Simulation summary

rock-salt BaO (Fm-3m), Cl-on-O substitution (ClO), in the growth environment that most promotes this defect / r2SCAN with HSE06 band edges (remark: further charges may be stable) / formation energy with Fermi level at valence band top (charge +1): -2.21 eV / formation energy with Fermi level at valence band top (charge 0): 1.12 eV
LaTaO4 (Cmc21), W on Ta's site, in the growth that favours it most / r2SCAN with HSE06 band edges (remark: further charges may be stable; The perfect crystal gains by a distortion that a defect or a carrier set off in another calculation, so it is probably unstable at 0 K, and these numbers are for the undistorted form) / formation energy with Fermi level at valence band top (charge +1): -3.36 eV / formation energy with Fermi level at valence band top (charge 0): 0.58 eV / formation energy with Fermi level at valence band top (charge -1): 4.76 eV
Ba3Hf2O7 (I4/mmm), Hf self-interstitial (Hf(i)), in the growth environment that most promotes this defect / r2SCAN with HSE06 band edges / formation energy with Fermi level at valence band top (charge +2): -0.28 eV
Rb2NaAl6F21 (C2), vanadium-on-Al substitution, 4c site (0.19, 0.22, 0.31), most favorable growth conditions for this defect / r2SCAN with HSE06 band edges (remark: By its imaginary polar vibration the perfect crystal would distort at 0 K, and these numbers are for the undistorted form) / formation energy with Fermi level at valence band top (charge +2): -5.07 eV / formation energy with Fermi level at valence band top (charge +1): -3.62 eV / formation energy with Fermi level at valence band top (charge 0): 0.22 eV / formation energy with Fermi level at valence band top (charge -1): 7.11 eV
SnGe7Te8 (R3m), As-on-Ge substitution (AsGe), Wyckoff position 9b at (0.17, 0.83, 0.33), most favourable chemical potential limit for the defect / r2SCAN+rVV10 with HSE06 band edges / formation energy with Fermi level at valence band top (charge +1): 0.50 eV / formation energy with Fermi level at valence band top (charge 0): 0.90 eV
CdGaON (Pca21), O vacancy, in equilibrium with the phases into which the crystal would decompose / r2SCAN with HSE06 band edges (remark: further charges may be stable) / formation energy with Fermi level at valence band top (charge +1): 0.05 eV / formation energy with Fermi level at valence band top (charge 0): 0.99 eV
RbCu2VS4 (Ama2), Mn-on-Cu substitution (Mn(Cu)), Wyckoff position 4b at (0.25, 0.4, 0.25), most favourable chemical potential limit for the defect / r2SCAN with HSE06 band edges / formation energy with Fermi level at valence band top (charge +1): -0.10 eV / formation energy with Fermi level at valence band top (charge 0): 0.66 eV
Sc11Nb3O24 (P1), Nb monovacancy (VNb), under growth conditions most conducive to the defect, on the 1a site at (0.39, 0.68, 0.84) / r2SCAN with HSE06 band edges / formation energy with Fermi level at valence band top (charge +3): 3.01 eV / formation energy with Fermi level at valence band top (charge +2): 4.29 eV / formation energy with Fermi level at valence band top (charge 0): 6.76 eV / formation energy with Fermi level at valence band top (charge -1): 8.43 eV
LuBi3O6 (R-3), Bi on Lu's site, site 3a at 0 0 0, in the growth that favours it most / r2SCAN with HSE06 band edges (remark: further charges may be stable) / formation energy with Fermi level at valence band top (charge +1): -0.65 eV / formation energy with Fermi level at valence band top (charge 0): 0.47 eV
wurtzite-derived Mg2SbN3, vanadium-on-Mg substitution, in equilibrium with the host's decomposition products / r2SCAN with HSE06 band edges (remark: further charges may be stable) / formation energy with Fermi level at valence band top (charge +3): -1.43 eV / formation energy with Fermi level at valence band top (charge +2): -0.75 eV / formation energy with Fermi level at valence band top (charge +1): 0.81 eV
tetragonal LaNbO4, vanadium-on-Nb substitution, in the growth environment that most promotes this defect / r2SCAN with HSE06 band edges (remark: further charges may be stable) / formation energy with Fermi level at valence band top (charge 0): 0.23 eV / formation energy with Fermi level at valence band top (charge -1): 4.53 eV / formation energy with Fermi level at valence band top (charge -2): 9.17 eV
Ge(SeO3)2 (Pa-3), O self-interstitial (O(i)), in the growth environment that most promotes this defect / r2SCAN with HSE06 band edges / formation energy with Fermi level at valence band top (charge +2): 0.97 eV
M-type LuTaO4 (C2/c), vanadium-on-Ta substitution, in the growth environment that most promotes this defect / r2SCAN with HSE06 band edges (remark: further charges may be stable) / formation energy with Fermi level at valence band top (charge 0): 0.44 eV
Zn4Se3S (P-43m), Mn on Zn's site, in the growth that favours it most / r2SCAN with HSE06 band edges / formation energy with Fermi level at valence band top (charge +2): 0.67 eV / formation energy with Fermi level at valence band top (charge +1): 0.20 eV / formation energy with Fermi level at valence band top (charge 0): 0.18 eV
Zn2GaO2N (Cmc21), O-on-N antisite (ON), in equilibrium with the host's decomposition products / r2SCAN with HSE06 band edges (remark: further charges may be stable) / formation energy with Fermi level at valence band top (charge +1): -2.38 eV / formation energy with Fermi level at valence band top (charge 0): 0.23 eV
Bi12TiO20 (I23), Pb-on-Bi substitution (PbBi), in the growth environment that most promotes this defect / r2SCAN with HSE06 band edges / formation energy with Fermi level at valence band top (charge +1): -0.02 eV
BaTe (P63/mmc), I-on-Te substitution (ITe), in the growth environment that most promotes this defect / r2SCAN+rVV10 with HSE06 band edges / formation energy with Fermi level at valence band top (charge +1): -1.78 eV / formation energy with Fermi level at valence band top (charge 0): 0.08 eV / formation energy with Fermi level at valence band top (charge -1): 2.11 eV
ScAlO3 perovskite (Pnma), Sc-on-Al antisite (ScAl), in the growth environment that most promotes this defect / r2SCAN with HSE06 band edges / formation energy with Fermi level at valence band top (charge 0): 1.14 eV
Ba2ZrTiO6 (Fm-3m), N-on-O substitution (NO), in the growth environment that most promotes this defect / r2SCAN with HSE06 band edges / formation energy with Fermi level at valence band top (charge +3): -2.02 eV / formation energy with Fermi level at valence band top (charge +2): -0.78 eV
HfTiO4 (P-1), Ti-on-Hf antisite (TiHf), in the growth environment that most promotes this defect / r2SCAN with HSE06 band edges / formation energy with Fermi level at valence band top (charge +3): -2.02 eV / formation energy with Fermi level at valence band top (charge +2): -1.44 eV / formation energy with Fermi level at valence band top (charge 0): 0.44 eV / formation energy with Fermi level at valence band top (charge -1): 4.45 eV
LiNbO3-type ZnTiO3 (R3c), Al-on-Zn substitution (AlZn), in the growth environment that most promotes this defect / r2SCAN with HSE06 band edges (remark: further charges may be stable) / formation energy with Fermi level at valence band top (charge 0): 0.97 eV
monoclinic HfO2, P-on-Hf substitution (PHf), in the growth environment that most promotes this defect / r2SCAN with HSE06 band edges / formation energy with Fermi level at valence band top (charge +1): -0.13 eV / formation energy with Fermi level at valence band top (charge 0): 3.37 eV / formation energy with Fermi level at valence band top (charge -1): 6.08 eV
Sr2ZnN2 (I4/mmm), N on Zn's site, in the growth that favours it most / r2SCAN with HSE06 band edges (remark: further charges may be stable) / formation energy with Fermi level at valence band top (charge +3): -0.18 eV
ilmenite-type LiNbO3 (R-3), Nb-on-Li antisite (NbLi), in the growth environment that most promotes this defect / r2SCAN with HSE06 band edges (remark: further charges may be stable) / formation energy with Fermi level at valence band top (charge +4): -14.41 eV / formation energy with Fermi level at valence band top (charge +3): -10.59 eV / formation energy with Fermi level at valence band top (charge +2): -6.44 eV / formation energy with Fermi level at valence band top (charge +1): -1.98 eV / formation energy with Fermi level at valence band top (charge 0): 2.59 eV / formation energy with Fermi level at valence band top (charge -1): 7.19 eV
HfSnSi2O7 (C2), Hf-on-Sn antisite (HfSn), in the growth environment that most promotes this defect / r2SCAN with HSE06 band edges (remark: further charges may be stable) / formation energy with Fermi level at valence band top (charge +2): -2.08 eV / formation energy with Fermi level at valence band top (charge +1): 0.97 eV / formation energy with Fermi level at valence band top (charge 0): 3.99 eV
CuScHfS4 (Imma), Gd-on-Cu substitution (GdCu), in the growth environment that most promotes this defect / r2SCAN with HSE06 band edges (remark: further charges may be stable) / formation energy with Fermi level at valence band top (charge +2): -0.98 eV / formation energy with Fermi level at valence band top (charge +1): -0.11 eV / formation energy with Fermi level at valence band top (charge 0): 0.79 eV
Aurivillius-phase SrBi2Ta2O9 (Cmc21), vanadium-on-Ta substitution, in the growth environment that most promotes this defect / r2SCAN with HSE06 band edges (remark: further charges may be stable) / formation energy with Fermi level at valence band top (charge +2): -0.93 eV / formation energy with Fermi level at valence band top (charge 0): 0.91 eV
LaGaOS2 (Pbcm), S-on-O antisite (SO), in the growth environment that most promotes this defect / r2SCAN with HSE06 band edges / formation energy with Fermi level at valence band top (charge 0): 1.26 eV
AgMgGaF6 (P-31c), interstitial H (H(i)), in the growth environment that most promotes this defect / r2SCAN with HSE06 band edges / formation energy with Fermi level at valence band top (charge +1): -0.68 eV
CaB4O7 (Pmn21), interstitial Ca, in the growth that favours it most / r2SCAN with HSE06 band edges (remark: further charges may be stable) / formation energy with Fermi level at valence band top (charge +2): -0.85 eV
GaAlO3 (Pna21), Mg-on-Ga substitution (MgGa), under growth conditions most conducive to the defect, on the 4a site at (0.18, 0.84, 0.19) / r2SCAN with HSE06 band edges (remark: further charges may be stable) / formation energy with Fermi level at valence band top (charge 0): 1.34 eV
orthorhombic Ba2SiO4, C-on-O substitution (CO), 4c site (0.49, 0.25, 0.58), most favorable growth conditions for this defect / r2SCAN with HSE06 band edges / formation energy with Fermi level at valence band top (charge +4): -5.98 eV / formation energy with Fermi level at valence band top (charge +3): -3.81 eV / formation energy with Fermi level at valence band top (charge +1): 0.47 eV